Calculated properties

* BeCdPo2 in Pmn21: r²SCAN formation enthalpy -0.21 eV/atom
* Sr2IrH5 in I4mm, no. 107, +2.4% strain applied along the [001] axis: GW (G0W0 from HSE06) calculated smallest direct gap 1.937 eV
* NaInSTe in Cc: PBEsol V/N 31.2 Å³/atom
* KCd2InTeSe3 in Cm, no. 8: HSE06 (remark: doubtful: the cell and its end members may not have kept one structure) energy relative to the composition-weighted average of KCd2InSe4 and KCd2InTe4 in their I-42m forms -0.172 meV/atom